DFT results

At the DFT (r2SCAN) level, filled skutterudite LaFe$_4$Sb$_{12}$(1 1 0) (outermost layer half a layer of Sb, subsurface Fe$_2$Sb$_2$ and, on the other side, outermost layer half a layer of Sb, subsurface Sb) shows a γ$_{avg}$ of 0.84 J/m2 and a half the trace of the mean surface stress tensor (tensile positive) of 0.0 N/m.
At the DFT (r2SCAN) level, EuCuOSe(0 0 1) [No. 129] (outermost layer Eu, subsurface 2 O and, on the other side, outermost layer Se, subsurface 2 Cu) shows a γ$_{avg}$ of 0.98 J/m2 and a half the trace of the mean surface stress tensor (tensile positive) of -0.5 N/m.
According to DFT (r2SCAN), Y$_2$Pd$_2$In(1 1 0) [No. 127] (outermost layer Y, subsurface 2 In and, on the other side, outermost layer Pd, subsurface Y$_2$Pd$_2$) has a γ$_{avg}$ of 1.31 J/m2 and a half the trace of the mean surface stress tensor (tensile positive) of 1.1 N/m.
At the r2SCAN+rVV10 level, C$_2$H$_{10}$CdCl$_4$N$_2$(1 0 0) [No. 14] (outermost layer H, subsurface 2 H and, on the other side, outermost layer Cl, subsurface Cd) shows a γ$_{avg}$ of 0.40 J/m2, an E$_{CBM}$ − E$_{SS}$ (lowest unoccupied surface state) of 0.74 eV and a half the trace of the mean surface stress tensor (tensile positive) of 0.8 N/m.
According to DFT (r2SCAN), the (101) surface of Er5Au2Sb [I4/mcm] (ending in Er over Er and Er and, on the other side, ending in Au over Er) has a γ$_{avg}$ of 1.30 J/m2 and a half the trace of the mean surface stress tensor (tensile positive) of 0.6 N/m.
According to DFT (r2SCAN), Cu$_4$Ti$_7$S$_{16}$(0001) [No. 160] (outermost layer half a layer of Cu, subsurface Cu, 4 S, 3 Ti, 4 S and Cu and, on the other side, outermost layer half a layer of Cu, subsurface Cu, 4 S, 3 Ti, 4 S and Ti) has a γ$_{avg}$ of 0.34 J/m2 and a half the trace of the mean surface stress tensor (tensile positive) of -1.1 N/m.
At the r2SCAN+rVV10 level, Ca$_5$As$_3$(0001) [No. 193] (outermost layer 2 Ca, subsurface Ca$_3$As$_3$ and, on the other side, outermost layer Ca$_3$As$_3$, subsurface 2 Ca) shows a γ$_{avg}$ of 0.79 J/m2 and a half the trace of the mean surface stress tensor (tensile positive) of 0.4 N/m.
According to DFT (r2SCAN), LaPdCu(10$\bar{1}$1) [No. 187] (outermost layer Pd, subsurface La and, on the other side, outermost layer Cu, subsurface La) has a γ$_{avg}$ of 0.95 J/m2 and a half the trace of the mean surface stress tensor (tensile positive) of 0.5 N/m.
According to DFT (r2SCAN), Gd$_3$YO$_6$(10$\bar{1}$1) [No. 148] (outermost layer half a layer of Gd, subsurface O and O) has a γ$_{avg}$ of 1.39 J/m2, an energy of occupied surface states above the valence band maximum of 0.76 eV, an E$_{CBM}$ − E$_{SS}$ (lowest unoccupied surface state) of 0.99 eV and a half the trace of the mean surface stress tensor (tensile positive) of 0.6 N/m.
At the DFT (r2SCAN) level, the (110) surface of TiTaO4 [Cmmm] (ending in O over Ti and, on the other side, ending in O over Ta) shows a γ$_{avg}$ of 1.25 J/m2 and a half the trace of the mean surface stress tensor (tensile positive) of 0.9 N/m.
According to DFT (r2SCAN), the (100) surface of Zr3ZnIn2 [P4/mmm] (ending in 3 Zr over ZnIn2 and, on the other side, ending in ZnIn2 over 3 Zr) has a γ$_{avg}$ of 1.72 J/m2 and a half the trace of the mean surface stress tensor (tensile positive) of 1.2 N/m.
At the DFT (r2SCAN) level, Heusler LaCu$_2$In(1 1 1) (outermost layer Cu, subsurface In and, on the other side, outermost layer La, subsurface Cu) shows a γ$_{avg}$ of 1.06 J/m2 and a half the trace of the mean surface stress tensor (tensile positive) of 3.2 N/m.
According to DFT (r2SCAN), BiCu$_3$Se$_4$(1 1 0) [No. 121] (outermost layer half a layer of Se, subsurface 2 Cu and, on the other side, outermost layer half a layer of Se, subsurface BiCuSe$_2$) has a γ$_{avg}$ of 0.38 J/m2 and a half the trace of the mean surface stress tensor (tensile positive) of 0.4 N/m.
At the DFT (r2SCAN) level, Heusler ScPd$_2$Al(1 1 1) (outermost layer Sc, subsurface Pd and, on the other side, outermost layer Pd, subsurface Al) shows a γ$_{avg}$ of 1.59 J/m2 and a half the trace of the mean surface stress tensor (tensile positive) of 2.8 N/m.
According to DFT (r2SCAN), Sc$_3$Zn$_3$O(1 1 0) [No. 227] (outermost layer Zn, subsurface 2 Sc and, on the other side, outermost layer Sc$_2$Zn$_3$O, subsurface Zn) has a γ$_{avg}$ of 1.56 J/m2 and a half the trace of the mean surface stress tensor (tensile positive) of 1.2 N/m.
At the DFT (r2SCAN) level, Hf$_2$CuAu(0 0 1) [No. 99] (outermost layer Au, subsurface Hf and, on the other side, outermost layer Cu, subsurface Hf) shows a γ$_{avg}$ of 1.65 J/m2 and a half the trace of the mean surface stress tensor (tensile positive) of 2.5 N/m.